DFT results

r2SCAN run on amorphous phase of InGaZnO4 (270 K/ps quench), O atom (bonded to 1 In, 1 Ga and 1 Zn; 3.32 Å from the defect) at an O vacancy (charge 0; the missing O was bonded to 2 In and 1 Zn; nearest metals Zn at 1.7 Å, In at 1.8 Å, In at 2.3 Å, Ga at 3.2 Å and Ga at 3.2 Å) (remark: such values missed their lab check; a learned potential made the glass) finished: C_Q(¹⁷O) = 4.59 MHz, EFG asymmetry parameter η = 0.05